pristine (110) facet of rutile-type SnO2, O atom (in ClMoO2; bonded to Mo) of the adsorbed product of the step MoO2Cl2 → MoO2Cl* + Cl*, coverage 0.78 per nm²; r²SCAN ΔSCF on r²SCAN+rVV10 geometries (remark: its lab check passed, but had no case like this; the product may have lower forms); initial-state contribution to the substrate-referenced oxygen 1s binding-energy shift 0.94 eV